Compound, lab value, Functional, Remark, Result
β-Ga2O3/β-AlIn0.25Ga0.75O3 on β-Ga2O3(−201), -, a dielectric-dependent hybrid + SOC, this method failed a lab check: barrier for holes, barrier height for holes going from β-Ga2O3 to β-AlIn0.25Ga0.75O3 0.0388 eV
β-(AlxGa1−x)2O3 (x = 0.125)/β-(AlxGa1−x)2O3 (x = 0.75) (substrate: β-Al0.5Ga1.5O3(−201)), -, a dielectric-dependent hybrid + SOC, this method failed a lab check: barrier for holes, barrier height for holes going from β-Al0.25Ga1.75O3 to β-Al1.5Ga0.5O3 0.374 eV
KxNa1−xSbO3 (x = 0.5)/PbTiO3 (substrate: La0.5Y0.5Ga0.25Sc0.75O3(001)), -, a dielectric-dependent hybrid + SOC, -, barrier height for holes going from K0.5Na0.5SbO3 to PbTiO3 -1.66 eV; computed bandgap of K0.5Na0.5SbO3 2.19 eV; computed bandgap of PbTiO3 2.43 eV
LaLuO3/LaInO3 (substrate: LaInO3(001)), -, a dielectric-dependent hybrid + SOC, -, barrier height for holes going from LaLuO3 to LaInO3 0.187 eV; computed bandgap of LaLuO3 6.61 eV; computed bandgap of LaInO3 4.78 eV
In0.3125Ga0.6875As0.3125Sb0.6875/Al0.75Ga0.25As0.0625Sb0.9375 (substrate: GaSb(001)), -, HSE06 + SOC, -, barrier height for holes going from In0.3125Ga0.6875As0.3125Sb0.6875 to Al0.75Ga0.25As0.0625Sb0.9375 0.264 eV; computed bandgap of Al0.75Ga0.25As0.0625Sb0.9375 1.41 eV
CaSnO3/PbZr0.25Sn0.75O3 on NdScO3(001), -, a dielectric-dependent hybrid + SOC, -, barrier height for holes going from CaSnO3 to PbZr0.25Sn0.75O3 -1.22 eV; computed bandgap of CaSnO3 4.69 eV; computed bandgap of PbZr0.25Sn0.75O3 3.37 eV
β-Ga2O3/β-(AlxGa1−x)2O3 (x = 0.75) (substrate: β-Al0.5Ga1.5O3(010)), -, a dielectric-dependent hybrid + SOC, this method failed a lab check: barrier for holes, barrier height for holes going from β-Ga2O3 to β-Al1.5Ga0.5O3 0.135 eV
GaN/AlN (substrate: Al0.3125Ga0.6875N(10−10)), "the interface of GaN with AlN (wurtzite): valence band offset = 0.57 eV (in size, film, AlN grown on GaN, strained)", HSE06 + SOC, this method failed a lab check: barrier for holes, barrier height for holes going from GaN to AlN 0.831 eV
In0.375Al0.625P0.9375Sb0.0625/ZnSe1−xTex (x = 0.3125) (substrate: GaAs(110)), -, HSE06 + SOC, -, barrier height for holes going from In0.375Al0.625P0.9375Sb0.0625 to ZnSe0.6875Te0.3125 -0.0967 eV; computed bandgap of In0.375Al0.625P0.9375Sb0.0625 1.91 eV; computed bandgap of ZnSe0.6875Te0.3125 1.94 eV
AlxGa1−xN (x = 0.625)/AlxGa1−xN (x = 0.75) (substrate: AlN(0001)), -, HSE06 + SOC, this method failed a lab check: barrier for holes, barrier height for holes going from Al0.625Ga0.375N to Al0.75Ga0.25N 0.153 eV
β-(InxGa1−x)2O3 (x = 0.125)/β-Al0.25In0.5Ga1.25O3 (substrate: β-In0.25Ga1.75O3(010)), -, a dielectric-dependent hybrid + SOC, this method failed a lab check: barrier for holes, barrier height for holes going from β-In0.25Ga1.75O3 to β-Al0.25In0.5Ga1.25O3 -0.142 eV
BaxPb1−xTiO3 (x = 0.5)/KTaxNb1−xO3 (x = 0.5) (substrate: Ba0.5Pb0.5TiO3(001)), -, a dielectric-dependent hybrid + SOC, -, barrier height for holes going from Ba0.5Pb0.5TiO3 to KTa0.5Nb0.5O3 0.915 eV; computed bandgap of Ba0.5Pb0.5TiO3 2.55 eV; computed bandgap of KTa0.5Nb0.5O3 3.32 eV